Task: estimate the ωB97M-V//ωB97X-D3(BJ) result for the electron-impact fragmentation of MoOCl3 gas into the cation MoCl3⁺ and the atomic anion O⁻ (remark: not checked against measurements).
Answer: E_th (thermochemical, 0 K) 13.44 eV

Q: What does CCSD(T)//ωB97X-D3(BJ) give for gaseous BH3(py) (name: trihydrido(pyridine)boron) (remark: not checked against measurements)?
A: The IE_v is 9.84 eV, the adiabatic IE is 8.54 eV, the electron affinity (vertical) is 0.15 eV, the EA (adiabatic) is 0.50 eV and the first VDE of the corresponding monoanion is 0.56 eV.

Task: estimate the transition-state theory on r2SCAN+rVV10 result for the reaction SiH3(nBu) → C4H11Si* + H* (by C-H scission, with the H going to the surface's N; SiH3(nBu) = butylsilane) on bare TiN(100) (1.16 nm² cell, gas at 10 Pa) (remark: this method missed its lab check on sticking probabilities; the product can fall back, so it assumes a further step that takes 1 s; with estimated vibrations).
Answer: log10 of the net rate per site in s⁻¹ at 150 °C, ignoring competing reactions -10.3, log10 of the net rate per site in s⁻¹ at 250 °C, ignoring competing reactions -11.0, log10 of the net rate per site in s⁻¹ at 350 °C, ignoring competing reactions -11.5 and log10 of the net rate per site in s⁻¹ at 450 °C, ignoring competing reactions -11.8

Q: What does RPBE-D3//r2SCAN+rVV10 give for iPrOH adsorbed on amorphous InGaZnO4 with 6.9 OH per nm² (coverage 0.86 per nm², intact) (remark: not checked against measurements; one small patch, and a learned potential made the glass; the surface is metastable, as it has a lower form)?
A: The adsorption energy E_ads (negative = exothermic) is -0.84 eV.

Task: estimate the DFT (r2SCAN) result for a F_O center in B-niobium(V) oxide (#15) (on the 8f site with 2 Nb neighbours at a mean 1.94 Å).
Answer: Q_Bader(F), q = +1 -0.73 e

Task: estimate the transition-state theory on ωB97M(2)//PBE0-D3(BJ) result for the gas-phase reaction Si(OiPr)4 + H2S → Si(OiPr)3(SH) + iPrOH (remark: not checked against measurements; the barrier from the reactants' complex may be much higher).
Answer: log10(k′/s⁻¹), with k′ the pseudo-first-order rate constant at 100 Pa co-reactant and 200 °C -12.8, log10(k′/s⁻¹), with k′ the pseudo-first-order rate constant at 100 Pa co-reactant and 300 °C -10.2 and log10(k′/s⁻¹), with k′ the pseudo-first-order rate constant at 100 Pa co-reactant and 400 °C -8.4

Task: estimate the LAK + Landauer transport result for Ti substituting for Mo at the (112)[1-10] symmetric tilt grain boundary in C11b MoSi2 (4.89 solute atoms per nm²) (remark: the same calculation in r2SCAN missed its lab check on pure metals' clean boundaries; may not be converged; sensitive to the cell, as the crystal has few channels).
Answer: increase in resistance-area product over the clean boundary 16.0 fΩ m², RA product 32.4 fΩ m², average reflection probability R 79.0 % and G/A (Landauer) 0.02440 ×10¹⁵ S/m²

Task: estimate the r2SCAN ΔSCF on r2SCAN+rVV10 geometries result for an I atom (in HfI3; bonded to Hf) of reacted HfI4 (split into HfI3 (on Hf and O) and I (on Hf)) on HfO2(-111) (monoclinic, hydroxylated, 2.3 terminal OH nm⁻² + 2.3 bridging OH nm⁻²) (coverage 0.76 per nm²) (remark: not checked against measurements; other products may be lower).
Answer: I 3d5/2 XPS chemical shift referenced to the I atom bonded to Hf in the free HfI4 molecule -2.06 eV, I 3d5/2 BE shift, initial-state part (reference: I bonded to Hf in gas-phase HfI4) -1.20 eV and final-state component ΔE_final of the I 3d5/2 shift from I bonded to Hf in HfI4 gas -0.86 eV

Q: What does r2SCAN+rVV10 give for the ligand transfer F* + HCl → Cl* + HF, which hands Cl to a top Al atom (originally bonded to 4 F and 2 O) on amorphous AlOF model (1.39 nm² cell) (remark: one site of one small amorphous model; the starting site has a lower form)?
A: The d(Cl–Al) of the new bond in the product is 2.60 Å.

Task: estimate the BEEF-vdW on rev-vdW-DF2 geometries result for an ordered monolayer of the carboxylic acid C13H10O2 (R-COOH → RCOO* + ½ H2, R = biphenyl-4-yl) on clean copper (111) surface (4.55 molecules per nm², 2 per cell) (remark: this kind of calculation missed its lab check; such changes were mostly too negative).
Answer: change in work function after coating (Δφ) -1.24 eV

Task: estimate the B2GP-PLYP-D3(BJ)//ωB97X-D3(BJ) result for gaseous NiCl2(NMe3)⁺ (quartet, in loosely held pieces, cation of: dichloro(trimethylamine)nickel) (remark: the doublet is spin-contaminated, so the true gap may differ much).
Answer: electronic energy difference E(doublet) − E(quartet) 0.57 eV

Task: estimate the PBE0-D3(BJ) result for the gas-phase reaction (CH3)2NNH2 → CH3NCH2 + NH3.
Answer: transition-state imaginary frequency, given as a positive number 544 cm^-1, carbon-hydrogen distance in the activated complex (bond being broken) 1.887 Å, length of the breaking N-N bond at the TS 1.488 Å and N–H distance in the transition state, forming bond 1.075 Å